monoclinic Au1 O6 V2 (C2/c) by r2SCAN+U => energy above hull 93 meV/atom, density 5.05 g/cm³, formation energy with spin-orbit coupling -1.739 eV/atom
Sr2Cu2FeAlO7 (Ima2) by r2SCAN+U => mean Bader charge (Sr) 1.61 e, mean Bader charge (Cu) 1.11 e, mean Bader charge (Fe) 1.73 e, mean Bader charge (Al) 2.56 e, mean Bader charge (O) -1.39 e
KCdBr2F (P21/m) by HSE06 => calculated band gap 4.5 eV
tetragonal Au4 Sn3 Sr2 Zn1 (P-4m2) by r2SCAN => states at the Fermi level per eV per atom of its element (Sr 4d) 0.55, states at the Fermi level per eV per atom of its element (Au 5d) 0.095, states at the Fermi level per eV per atom of its element (Zn 3d) 0.005, states at the Fermi level per eV per atom of its element (Sn 5s) 0.042, states at the Fermi level per eV per atom of its element (Sn 5p) 0.50
triclinic C11H12Cl2 (P-1) by r2SCAN+rVV10 => bulk over shear modulus 1.59, longitudinal sound speed 3.52 km/s, transverse sound speed 2.06 km/s, mean sound speed 2.28 km/s, Debye temperature 314 K, minimum lattice thermal conductivity 0.91 W/(m K)
RbHoSe2 (R-3m) by HSE06 (remark: 4f levels left out) => calculated least direct gap 3.60 eV
tetragonal Pt5 Ru4 V4 (I4/m) by r2SCAN => mean Bader basin volume (V) 9.4 Å³, mean Bader basin volume (Ru) 15.0 Å³, mean Bader basin volume (Pt) 17.2 Å³
orthorhombic Ni2 W1 (Immm) by r2SCAN => interband ε2 (3 eV) 27, interband ε2 (5 eV) 13